Calculated properties

Formula	Symmetry	Method	c44 [GPa]	Hill-averaged Poisson ratio	Longitudinal sound velocity v_l (polycrystalline) [km/s]	Polycrystalline transverse sound velocity [km/s]	Elastic-constant Debye temperature T_D [K]
LaNiGe	P63/mmc	PET-OMat-S (machine-learned potential)	29.33	0.368	4.040	1.847	223.5
FeBi2TiO6	No. 148	PET-OMat-S (machine-learned potential)	47.04	0.316	4.447	2.306	326.5
MgAu3	No. 139	SevenNet-0 (machine-learned potential)	9.73	0.461	2.909	0.783	101.7
AgPd2	No. 139	PET-OMat-S (machine-learned potential)	65.42	0.349	4.205	2.023	268.4